Formula	System	Functional	Remark	Energy difference from the polar Pca2_1 phase, E − E(Pca2_1) [meV per formula unit]
Ti-doped antipolar orthorhombic Pbca HfO2 with 12.5% of the cation sites occupied by Ti	stress-free, one quasi-random Hf28Ti4O64 cell	DFT-LDA	not checked against measurements	-15.6
antipolar orthorhombic (Pbca) Hf0.5Zr0.5O2 with Fe on 6.25% of the cation sites and compensating vacancies on 1.56% of the O sites	stress-free, one quasi-random Hf15Zr15Fe2O63 cell	r2SCAN+rVV10	not checked against measurements	-10.6
monoclinic (P21/c) HfO2 where Gd occupies 3.12% of the cation sites and F occupies 1.56% of the anion sites	stress-free, one quasi-random Hf31GdO63F cell	r2SCAN+rVV10	not checked against measurements	-39.6
HfO2 in the tetragonal P42/nmc phase with 3.12% lanthanum and 3.12% niobium substitution on the cation sublattice	stress-free, one quasi-random Hf30LaNbO64 cell	DFT-LDA	the same calculation in r2SCAN+rVV10 missed its lab check; the tetragonal cell is distorted, and is tetragonal only on average	56.5
P42/nmc-phase Hf0.5Zr0.5O2 with 3.12% Gd and 3.12% Ga cation substitution, compensated by vacancies on 1.56% of the O sites	stress-free, one quasi-random Hf15Zr15GdGaO63 cell	DFT-LDA	the same calculation in r2SCAN+rVV10 missed its lab check	2.9
antipolar Pbca ZrO2 co-doped with 3.12% La and 3.12% Y on the cation sublattice and charge-compensated by 1.56% vacancies on the O sublattice	stress-free, one quasi-random Zr30LaYO63 cell	DFT-LDA	not checked against measurements	-11.2
Pbca Hf0.5Zr0.5O2 doped with 3.12% Ca on the cation sublattice, with 1.56% charge-compensating plus 1.56% uncompensated vacancies on the O sublattice	stress-free, one quasi-random Zr16Hf15CaO62 cell	r2SCAN+rVV10	not checked against measurements	-13.0
monoclinic (P21/c) Hf0.5Zr0.5O2 with La on 3.12% of the cation sites, Sc on 3.12% of the cation sites and compensating vacancies on 1.56% of the O sites	stress-free, one quasi-random Hf15Zr15LaScO63 cell	r2SCAN+rVV10	not checked against measurements	-24.9